Task: estimate the SG4 result for Ag3BiSe4 (P-43m).
Answer: formation energy per atom -0.01 eV per atom